HfZr2N3 [No. 164], +1.5% uniaxial strain along [0001] by DFT (PBE) => mean transverse strain -0.438 %
lithium nitridoferrate(III) (Li3FeN2) [No. 72], +5.4% shear strain between [001] and [100] by DFT (PBE) => net moment 0.16 μB per atom